First-principles data

Within r2SCAN, YCd7Se8 in P4/mmm (far pair) is found to have a d<sub>min</sub>(Y–Y) of 5.722 angstrom.
The neutral Vac<sub>Ni</sub> defect in Sc<sub>2</sub>NiGa in P4/mmm, #123 (pure-element reservoirs, 32-atom supercell) was studied in HSE06 (remark: doubtful: it includes the strain energy of another functional's geometry), where its formation energy equals 1.27 eV.
TaNbMnB<sub>4</sub> in Imm2, #44 was studied in MACE-MPA-0 (machine-learned potential), where its formation energy from the elements equals -0.65 eV per atom.
Within MS1, matlockite-type gadolinium oxychloride is found to have a magnetic moment of 2.33 μB/atom.